Simulation summary

compound  symmetry  system  method  remark  formation energy [eV atom⁻¹]  measured
Rh6Zn3Al2Ga  Cmmm  -  GAM  doubtful: it includes the strain energy of another functional's geometry  -0.8  -
Ni₄Ta₃  No. 139  -  hybrid DFT (HSE06)  -  -0.3  -
GaAu₄Ca₂Ge₃  No. 115  -  DFT (r2SCAN)  -  -0.5  -
beta-PbO₂  No. 136  -  RPA@r2SCAN  -  -0.9  formation enthalpy = -277 kJ/mol (tetragonal)
ZnRu₃Hf₄  No. 123  -  SevenNet-l3i5 (machine-learned potential)  -  -0.6  -
CoMnTi₆  No. 139  -  DFT (LDA)  doubtful: it includes the strain energy of another functional's geometry  -0.2  -
SiBiS  No. 12  -  rev-vdW-DF2  -  -0.3  -
ordered Ga₀.₃₇₅Al₀.₆₂₅N  No. 6  Pm-ordered, unlike-pair fraction 58%  SevenNet-0+D3(BJ) (machine-learned potential)  -  -1.2  -
ZnAg₂Cl₄  No. 40  -  vdW-DF2  doubtful: it includes the strain energy of another functional's geometry  -0.9  -
NiFe₇  No. 47  -  DFT-PBEsol  -  0.0  -
Pt₂WMoNbSi₆  No. 1  P1-ordered, unlike-pair fraction 0%  hybrid DFT (HSE06)  doubtful: it includes the strain energy of another functional's geometry  -0.4  -
LaTa2Si2C  P4/mmm  -  DFT (r2SCAN)  -  -0.7  -
K8NaLi3As4  Imm2  -  PET-MAD-S 1.6 (machine-learned potential)  -  -0.5  -
NbSn₂Al₃Ca₃O₁₄  No. 150  -  WC  doubtful: it includes the strain energy of another functional's geometry  -2.7  -
AlGaPd₂Co₂Mn₂  No. 115  -  hybrid DFT (HSE06)  -  -0.6  -
Co₅RhMo₂  No. 38  -  hybrid DFT (HSE06)  doubtful: it includes the strain energy of another functional's geometry  0.2  -
In4Se5S3  Cm  Cm order with 52% unlike pairs  DFT (r2SCAN)  doubtful: it includes the strain energy of another functional's geometry  -0.5  -
Ni₅Ru₄  No. 139  -  DFT (LDA)  doubtful: it includes the strain energy of another functional's geometry  0.1  -
MnCu₃Se₂S₂  No. 35  -  DFT-PBEsol  -  -0.3  -
ZrHf₃O₂Te₂  No. 156  -  RPA@r2SCAN  -  -1.3  -
MgCd3Zn2Te6  P3m1  -  DFT-PBEsol  -  -0.4  -
CdN3  P21/c  -  vdW-DF-cx  -  0.3  -
In₃NAsSb  No. 8  Cm-ordered, unlike-pair fraction 56%  DFT (r2SCAN)  -  0.0  -
Ga₂In₂PSb₃  No. 160  -  DFT-PBEsol  -  -0.1  -
Mo₃SnSe₂Te₆  No. 156  -  revTPSS  doubtful: it includes the strain energy of another functional's geometry  -0.3  -
Pd₄La₃Si₄  No. 71  -  optB88-vdW  doubtful: it includes the strain energy of another functional's geometry  -0.9  -
Y3Au2Cd3  P-62m  -  DFT (r2SCAN)  -  -0.7  -
Ti2BiSb3  Fmm2  -  LAK  doubtful: it includes the strain energy of another functional's geometry  -0.2  -
C4H6N2S2Sn  Pmmn  -  r2SCAN+D3(BJ)  -  -0.1  -
Co₄MgCa  No. 216  -  SevenNet-0 (machine-learned potential)  -  0.0  -
InFeMnV  No. 216  -  RPA@PBEsol  doubtful: it includes the strain energy of another functional's geometry  0.1  -
HfMo2Se8  P-3m1  -  TPSS  doubtful: it includes the strain energy of another functional's geometry  -0.2  -